DFT results

With PW91, we obtain for Ge substituting for As in Nb2AsP (Imm2) (11.1% Ge) a density of states within about 0.4 eV of the Fermi level of 0.321 states/eV per atom.